Calculated properties

crystal; symmetry; system; method; density of states within about 0.2 eV of the Fermi level [states/eV per atom]; spin polarisation near the Fermi level [%]; largest spin moment on one atom [μB]
MnFeZrGe₂; I4̄m2, no. 119; at 3 GPa; mTASK; 0.357; -28.15; 3.482